[HSE06-D3(BJ)//r²SCAN+rVV10] mono-H-terminated Si(111), one H per top-layer Si, etch step (*Si)GeBr3 + Br(g) → *Si• + GeBr4(g) (Br• breaking the last Ge-Si back bond, from the Ge side), 1.15 nm² cell (remark: this method missed its lab check on barriers; a barrierless path may exist; semilocal DFT tends to lower or remove radicals' barriers; the saddle covers only a later part of the step; the saddle covers only part of the step): reverse barrier (from the adsorbed products) = 0.83 eV
[rev-vdW-DF2//r²SCAN+rVV10] amorphous SiO2 with 4.1 OH per nm², reaction O-[C4H12NSi]* + HfCp2Me2 → O-Hf(C5H5)2Me* + [C4H12NSi]Me (HfCp2Me2 = bis(cyclopentadienyl)dimethylhafnium) at a full inhibitor layer of bis(dimethylamino)dimethylsilane (bound by SiMe2(NMe2)2 + H* → SiC4H12N* + C2H7N; 2.1 per nm²), less one molecule per cell,, 1.45 nm² cell (remark: not checked against measurements; one patch of a glass that a learned potential made; the reference layer relaxed to a lower form; the slab has a lower form): reaction energy (from the separated reactants to the adsorbed products) = -0.25 eV, reaction energy (from the separated reactants to the separated products) = -0.29 eV
[LAK with a full core hole on r²SCAN geometries] low-density amorphous structure of InGaZnO4 at 5.53 grams per cubic centimetre, O atom (neighbours Zn at 1.88 Å (which has 2 O), Zn at 1.89 Å (4 O), In at 2.14 Å (5 O); 3.3 Å from the defect) at an O vacancy (charge 0; the missing O was bonded to 2 In, 1 Ga and 1 Zn; nearest metals Zn at 1.5 Å, Ga at 1.6 Å, In at 2.3 Å, In at 2.6 Å and Zn at 3.8 Å), 1 eV broadening, energy scale calibrated to ZnO's measured peak (remark: such values missed their lab check; a learned potential made the glass): onset of the O K-edge absorption (where the cross-section reaches 0.25 Mb) = 531.24 eV, centroid of the O K-edge absorption (over 528 to 548 eV) = 538.57 eV, peak energy of the O K-edge absorption (1st of 2 peaks) = 532.9 eV, peak energy of the O K-edge absorption (2nd of 2 peaks) = 544.5 eV
[r²SCAN+rVV10] aminated monoclinic HfO2(001), with 3.8 bridging NH2 and 3.8 bridging OH per nm², after replacing 3.8 NH2 per nm² by Br, 1.05 nm² cell (remark: the starting surface has a lower form): number of broken back bonds in the cell = 0.0
[DFT-r2SCAN] Ru [P63/mmc], free-standing 1.71 nm thick (0001) film, 8 atomic layers, with 7.9 F atoms/nm² adsorbed in an ordered layer on the top face: relaxed interlayer spacing (layers 1 and 2 from the top) = 2.032 Å, relaxed interlayer spacing (layers 2 and 3 from the top) = 2.153 Å, relaxed interlayer spacing (layers 3 and 4 from the top) = 2.146 Å
[DFT-PBEsol] Cu impurity at the bcc-Mo Σ13(510)[001] STGB, one solute atom per 0.76 nm² (remark: only its sign in r2SCAN was checked against measurements): Rice-Wang change in the work of separation per solute atom (negative if embrittling) (solute at its most stable site on either fracture surface) = -0.82 eV
[HSE06-D3(BJ)//r²SCAN+rVV10] bare (0001)-oriented α-Al2O3 surface, etch step *OH + *OH → *O + H2O(g) (H2O forming from OH and a neighbouring OH; once the site has reacted with 2 HBr), 1.37 nm² cell: theoretical gap of the thin slab with its surface states (at the transition state) = 4.99 eV, theoretical gap of the thin slab with its surface states (after the step, with any gaseous product gone) = 4.77 eV, highest occupied level of the slab (after the step, with any gaseous product gone, relative to vacuum) = -7.35 eV, lowest unoccupied level of the slab (after the step, with any gaseous product gone, relative to vacuum) = -2.58 eV
[r²SCAN+rVV10] SiMe3(OMe) adsorbed on bare Ge(100), with buckled dimers (p(2×2)), coverage 0.78 per nm², intact: shortest bond from adsorbate O to surface Ge = 2.10 Å, largest change in Si-O bond length on adsorption = 0.071 Å, largest change in C-O bond length on adsorption = 0.036 Å, largest change in Si-C bond length on adsorption = -0.015 Å